Simulation summary

cadmium germanium arsenide in Aem2 by WC (remark: doubtful: it includes the strain energy of another functional's geometry) -> E_form 0.0 eV/atom [lab value: CdGeAs2 (I-42d): formation enthalpy = -64.8 kJ/mol]
NbMoCSi in P3m1, keeping the WMoCSi lattice by GGA-PBEsol -> average nearest-neighbour interatomic distance 2.257 Å, average distance from the Nb site to its 3 nearest neighbors 2.228 Å